Task: estimate the r2SCAN result for nickel-site zirconium in dinickel silicide (Ni2Si) [Pnma] (the lowest of the inequivalent sites).
Answer: Zr Bader charge 1.54 e, magnetic moment on the Zr atom 0 μB, relaxation volume 15.0 Å3, shortest Zr-Si interatomic distance 2.60 Å and shortest Zr-Ni interatomic distance 2.62 Å

Q: What does r²SCAN on r²SCAN+rVV10 geometries give for a Zr atom (in C5H5Zr; bonded to 5 C, and to 3 O of the surface) of the adsorbed product of the step O-H* + (O)2Zr(C5H5)(NMe2)* → (O)3Zr(C5H5)* + HNMe2 (earlier: ZrCp(NMe2)3 binds at O-H and loses NMe2 as HNMe2, then the grafted group loses NMe2 as HNMe2 to another O-H) on amorphous SiO2 with 4.1 OH per nm² (coverage 0.69 per nm²) (remark: one small patch, and a learned potential made the glass; the surface is metastable, as it has a lower form; the product may have lower forms)?
A: The Q_Bader of Zr (ground state) is 2.49 e, the Bader charge on core-ionised Zr, counting the hole's positive charge is 2.45 e and the increase in the adsorbate's Bader electron population with the core hole (an overestimate of the charge transfer) is 0.54.

Q: What does r²SCAN on r²SCAN+rVV10 geometries give for a surface Zr atom (bonded to 6 O; 1.2 Å below the adsorbate-free surface's top heavy atom) beside the adsorbed product of the step O-H* + (O)2Zr(C5H5)(NMe2)* → (O)3Zr(C5H5)* + HNMe2 (earlier: ZrCp(NMe2)3 binds at O-H and loses NMe2 as HNMe2, then the grafted group loses NMe2 as HNMe2 to another O-H) on hydroxyl-covered monoclinic ZrO2(-111) with a bridging OH density of 4.5 × 10¹⁴ cm⁻² (coverage 0.75 per nm²) (remark: the product may have lower forms)?
A: The Q_Bader of Zr (ground state) is 2.67 e and the Bader charge on core-ionised Zr, counting the hole's positive charge is 2.71 e.

Q: What does r2SCAN give for S on O's site next to Zr on Hf's site in monoclinic HfO2 [P21/c] (charge +2, on the O site with 3 Hf at 2.04 to 2.14 Å, atom: Zr with 6 O at 2.03 to 2.28 Å and 1 S at 2.50 Å, part of the defect)?
A: The QTAIM atomic charge of Zr in the ground state is 2.56 e.